compound	space group	case	functional	remark	result
CdMgZn₂S₄	P3m1, No. 156	neutral missing zinc atom (v_Zn) (site 1 of 2), vs. pure elements, 32 atoms/cell	PBEsol	-	E_form 4.17 eV
Pt3NiAl6	P3m1	-	PBE	-	formation enthalpy -0.87 eV atom⁻¹
Sn₅Si₇	P1, No. 1	neutral copper in an interstitial position (Cuᵢ), tin-rich, 24 atoms/cell	LDA	doubtful: it includes the strain energy of another functional's geometry	E_form 0.93 eV
GdScO3	Pnma	-	r²SCAN	-	maximum site-projected spin moment 6.854 μ_B